Computed values

crystal  system  theory  remark  result
non-crystalline In–Ga–Zn oxide with [In]:[Ga]:[Zn] = 4:2:3  O atom (bonded to 1 In and 3 Zn; 3.74 Å from the defect) at an O vacancy holding one H (charge -1; as H on metal; the missing O was bonded to 1 In, 1 Ga and 2 Zn; nearest metals Zn at 1.6 Å, In at 2.0 Å, In at 2.2 Å, Zn at 2.3 Å and Ga at 3.0 Å)  HSE06 on r2SCAN geometries  such values missed their lab check; a learned potential made the glass; it may ionize in a larger cell; metals trap two of the electrons, and in HSE06 such forms are almost never as stable as charge +1  quadrupole coupling C_Q of ¹⁷O -3.48 MHz
amorphous InGaZnO$_{4}$ quenched at 270 K/ps  O atom (bonded to 1 In and 2 Ga at 1.86 to 2.14 Å), defect-free, quenched sample 6  HSE06 on r2SCAN geometries  such values missed their lab check; a learned potential made the glass  quadrupole coupling C_Q of ¹⁷O 4.92 MHz
amorphous Ga$_{2}$O$_{3}$ (a-Ga$_{2}$O$_{3}$)  O atom (bonded to 3 Ga; 3.94 Å from the defect) at an O vacancy (charge +2; the missing O was bonded to 3 Ga; nearest metals Ga at 1.8 Å, Ga at 2.2 Å, Ga at 2.4 Å, Ga at 2.4 Å and Ga at 3.2 Å)  LAK on r2SCAN geometries  such values missed their lab check; a learned potential made the glass; includes a lasting rearrangement of the glass; the sign means little, as η is near 1  quadrupole coupling C_Q of ¹⁷O -4.72 MHz
non-crystalline In–Ga–Zn oxide with [In]:[Ga]:[Zn] = 5:1:3  O atom (bonded to 2 In, 1 Ga and 1 Zn; 3.04 Å from the defect) at an O vacancy (charge 0; the missing O was bonded to 2 In and 1 Zn; nearest metals In at 1.4 Å, In at 2.1 Å, Zn at 2.2 Å, In at 3.2 Å and Zn at 3.3 Å)  r²SCAN  such values missed their lab check; a learned potential made the glass  quadrupole coupling C_Q of ¹⁷O 2.01 MHz; field-gradient asymmetry η 0.77
non-crystalline In–Ga–Zn oxide with [In]:[Ga]:[Zn] = 3:2:1  O atom (bonded to 1 In and 2 Ga; to 2 Ga without the defect; 3.72 Å from the defect) at an O vacancy (charge +2; the missing O was bonded to 2 In, 1 Ga and 1 Zn; nearest metals Zn at 2.5 Å, In at 2.8 Å, Ga at 2.8 Å, In at 3.3 Å and In at 3.5 Å)  LAK on r2SCAN geometries  such values missed their lab check; a learned potential made the glass; includes a lasting rearrangement of the glass  quadrupole coupling C_Q of ¹⁷O 6.32 MHz
non-crystalline In–Ga–Zn oxide with [In]:[Ga]:[Zn] = 1:3:2  O atom (bonded to 1 In, 1 Ga and 1 Zn; 2.58 Å from the defect) at an O vacancy holding two H (charge 0; as two H on metals; the missing O was bonded to 1 Ga and 3 Zn; nearest metals Ga at 1.8 Å, Zn at 2.0 Å, Zn at 2.2 Å, Zn at 2.2 Å and Ga at 3.0 Å)  r²SCAN  such values missed their lab check; a learned potential made the glass  quadrupole coupling C_Q of ¹⁷O -1.48 MHz; field-gradient asymmetry η 0.60
non-crystalline In–Ga–Zn oxide with [In]:[Ga]:[Zn] = 2:3:1  O atom (bonded to 1 In and 2 Ga; 3.78 Å from the defect) at interstitial H (charge -1; as H on metal; nearest metals Zn at 1.6 Å, Ga at 2.6 Å, Ga at 2.7 Å, Ga at 3.1 Å and Ga at 3.1 Å)  LAK on r2SCAN geometries  such values missed their lab check; a learned potential made the glass; usually not the lowest form at this charge  quadrupole coupling C_Q of ¹⁷O 5.43 MHz
non-crystalline In–Ga–Zn oxide with [In]:[Ga]:[Zn] = 10:1:1  O atom (bonded to 2 In and 1 Zn; 3.42 Å from the defect) at an O vacancy (charge 0; the missing O was bonded to 3 In; nearest metals In at 1.4 Å, In at 2.1 Å, In at 2.2 Å, In at 3.2 Å and In at 3.6 Å)  HSE06 on r2SCAN geometries  such values missed their lab check; a learned potential made the glass  quadrupole coupling C_Q of ¹⁷O 4.65 MHz
non-crystalline In–Ga–Zn oxide with [In]:[Ga]:[Zn] = 1:1:2  O atom (neighbours Zn at 1.83 Å (which has 3 O), Ga at 1.85 Å (4 O), Zn at 1.95 Å (5 O); 3.48 Å from the defect) at an O vacancy (charge +2; the missing O was bonded to 1 Ga and 2 Zn; nearest metals Zn at 2.4 Å, Zn at 2.5 Å, Ga at 3.0 Å, Zn at 3.6 Å and Zn at 3.6 Å)  r²SCAN  such values missed their lab check; a learned potential made the glass  quadrupole coupling C_Q of ¹⁷O 4.36 MHz; field-gradient asymmetry η 0.61
amorphous InZnO_x (In/Zn = 1/1)  O atom (bonded to 4 In at 2.08 to 2.29 Å), defect-free, quenched sample 3  r²SCAN  such values missed their lab check; a learned potential made the glass  quadrupole coupling C_Q of ¹⁷O 1.77 MHz; field-gradient asymmetry η 0.78
non-crystalline In–Ga–Zn oxide with [In]:[Ga]:[Zn] = 4:1:1  O atom (bonded to 3 In; 2.76 Å from the defect) at an O vacancy holding two H (charge +2; as one H on metal and a hydroxyl; the missing O was bonded to 4 In; nearest metals In at 2.1 Å, In at 2.2 Å, In at 2.3 Å, In at 2.7 Å and In at 3.6 Å)  r²SCAN  such values missed their lab check; a learned potential made the glass; includes a lasting rearrangement of the glass  quadrupole coupling C_Q of ¹⁷O 4.55 MHz; field-gradient asymmetry η 0.27
amorphous InZnO_x (In/Zn = 5/1)  O atom (bonded to 3 In; to 3 In and 1 Zn without the defect; 2.49 Å from the defect) at interstitial H (charge -1; as H on metal; nearest metals Zn at 1.6 Å, In at 1.9 Å, In at 2.9 Å, Zn at 3.1 Å and In at 3.5 Å)  LAK on r2SCAN geometries  such values missed their lab check; a learned potential made the glass; usually not the lowest form at this charge  quadrupole coupling C_Q of ¹⁷O 5.40 MHz